Computed values

[HSE06 on r2SCAN+rVV10 geometries] P21/c Hf0.5Zr0.5O2 with 3.12% of the cations replaced by Ge and 3.12% by Ce, stress-free, one quasi-random Hf15Zr15GeCeO64 cell (remark: not checked against measurements): total energy relative to the ferroelectric orthorhombic phase (Pca21) = -58.2 meV per formula unit
[PBEsol] tetragonal (P42/nmc) HfO2 with Sr on 3.12% of the cation sites and Nb on 6.25% of the cation sites, stress-free, one quasi-random Hf29Nb2SrO64 cell (remark: the same calculation in r2SCAN+rVV10 missed its lab check; the tetragonal cell is distorted, and is tetragonal only on average): total energy relative to the ferroelectric orthorhombic phase (Pca21) = 41.4 meV per formula unit
[LDA] monoclinic (P21/c) Hf0.5Zr0.5O2 with Ge on 6.25% of the cation sites and Ti on 6.25% of the cation sites, stress-free, one quasi-random Hf14Zr14Ge2Ti2O64 cell (remark: not checked against measurements): total energy relative to the ferroelectric orthorhombic phase (Pca21) = -37.7 meV per formula unit
[HSE06 on r2SCAN+rVV10 geometries] non-polar o-HfO2 (Pbcn) containing La on 6.25% of the cation sites, charge-balancing vacancies on 1.56% of the O sites and excess uncompensated vacancies on 3.12% of the O sites, stress-free, one quasi-random Hf30La2O61 cell (remark: not checked against measurements; an electronic state is unsure): total energy relative to the ferroelectric orthorhombic phase (Pca21) = 20.0 meV per formula unit